DFT results

ScAlO₃ (C2/m), (100) surface plane, 6.2 Å thick film
functional: DFT-PBEsol
theoretical band gap: 4.48 eV